Simulation summary

Q: What does DFT-r2SCAN give for RuCoScSi (space group No. 216)?
A: The electrons per atom (filled shells, Si 3p) is 2.9 and the band centre from the Fermi level (filled shells, Si 3p) is -4.51 eV.

Q: What does DFT-r2SCAN give for Ga<sub>2</sub>PtIr (space group No. 123)?
A: The electrons per atom (filled shells, Ga 4p) is 2.2 and the band centre from the Fermi level (filled shells, Ga 4p) is -5.46 eV.

Q: What does r2SCAN+rVV10 give for Tl<sub>3</sub>AtBr<sub>2</sub> (space group No. 71)?
A: The electrons per atom (filled shells, Tl 6s) is 2.0, the band centre from the valence band top (filled shells, Tl 6s) is -4.39 eV, the electrons per atom (filled shells, Tl 6p) is 0.9, the electrons per atom (filled shells, At 6p) is 5.1, the band centre from the valence band top (filled shells, At 6p) is -1.67 eV and the electrons per atom (filled shells, Br 4p) is 5.4.

Q: What does DFT-r2SCAN give for Ga<sub>4</sub>AgPt<sub>3</sub>Ba<sub>2</sub> (space group No. 115)?
A: The electrons per atom (filled shells, Ba 5p) is 5.9, the band centre from the Fermi level (filled shells, Ba 5p) is -13.35 eV, the electrons per atom (filled shells, Pt 5d) is 9.1, the band centre from the Fermi level (filled shells, Pt 5d) is -3.24 eV, the electrons per atom (filled shells, Ag 4d) is 9.7 and the band centre from the Fermi level (filled shells, Ag 4d) is -5.41 eV.

Q: What does DFT-r2SCAN give for Au<sub>3</sub>Ca<sub>4</sub>As (space group No. 139)?
A: The electrons per atom (filled shells, Au 5d) is 9.9, the band centre from the Fermi level (filled shells, Au 5d) is -4.74 eV, the electrons per atom (filled shells, As 4s) is 1.8, the band centre from the Fermi level (filled shells, As 4s) is -10.71 eV, the electrons per atom (filled shells, As 4p) is 4.8 and the band centre from the Fermi level (filled shells, As 4p) is -2.40 eV.

Task: estimate the DFT-r2SCAN result for Ni<sub>4</sub>MgSi<sub>2</sub> (space group No. 140).
Answer: electrons per atom (filled shells, Ni 3d) 8.9, band centre from the Fermi level (filled shells, Ni 3d) -2.19 eV, electrons per atom (filled shells, Si 3p) 3.2 and band centre from the Fermi level (filled shells, Si 3p) -4.32 eV

Q: What does r2SCAN+rVV10 give for InAgK<sub>2</sub>Cl<sub>6</sub> (space group No. 14)?
A: The electrons per atom (filled shells, K 3p) is 6.0, the band centre from the valence band top (filled shells, K 3p) is -12.12 eV, the electrons per atom (filled shells, Ag 4d) is 9.9, the band centre from the valence band top (filled shells, Ag 4d) is -1.72 eV, the electrons per atom (filled shells, In 5s) is 0.8 and the band centre from the valence band top (filled shells, In 5s) is -6.95 eV.

Q: What does r2SCAN+rVV10 give for V<sub>2</sub>CrSe<sub>4</sub>S<sub>2</sub> (space group No. 156)?
A: The electrons per atom (filled shells, Cr 3d) is 4.8, the band centre from the Fermi level (filled shells, Cr 3d) is -2.72 eV, the electrons per atom (filled shells, V 3d) is 3.8, the band centre from the Fermi level (filled shells, V 3d) is -2.11 eV, the electrons per atom (filled shells, Se 4p) is 4.3 and the band centre from the Fermi level (filled shells, Se 4p) is -2.96 eV.